{"compound": "vapor-phase oxidative addition of NH3 at the metal center of Ru(dmbd)(CO)2 leading to RuH(dmbd)(NH2)(CO)2", "system": "dmbd: 2,3-dimethylbutadiene", "method": "ωB97X-D3(BJ)", "Hirshfeld atomic charge on ruthenium in reactant 1 [e]": 0.30, "reacting N-H bond distance in reactant 2 [Å]": 1.01, "second-reactant Mayer bond order for the N–H bond that undergoes reaction": 1.00, "Hirshfeld charge on N in the second reactant [e]": -0.33}